Calculated properties

formula	space group	system	functional	remark	ionization potential [eV]
InSiTe3	P-31m	sheet, 3 layers	GAM	-	5.02
Cl6Cs2FeLi(110) surface	No. 225	10.6 Å thin film	DFT-HSE06	not the ground state	7.53